DFT results

Calculations on ruthenium monosilicide (RuSi) (Pm3̄m, #221) (under a constant hydrostatic pressure of 4 GPa, in tension along [100], other stresses relaxed, stress and strain counted from the hydrostatic state) with r²SCAN yield a separation of the neighboring ruthenium atoms pulled apart most under tensile loading to 0% strain of 2.900 Å, a separation of the neighboring ruthenium atoms pulled apart most under tensile loading to 1% strain of 2.929 Å, a separation of the neighboring ruthenium atoms pulled apart most under tensile loading to 2.5% strain of 2.972 Å, a separation of the neighboring ruthenium atoms pulled apart most under tensile loading to 5% strain of 3.045 Å and a separation of the neighboring ruthenium atoms pulled apart most under tensile loading to 7.5% strain of 3.117 Å.